Calculated properties

MS2 gives Zn3HgSSeTe2 (Cm, No. 8) (remark: doubtful: it includes the strain energy of another functional's geometry) a ΔH_mix relative to Hg4SSeTe2 (I-42m) and Zn4SSeTe2 (I-42m) of 4.785 meV/atom.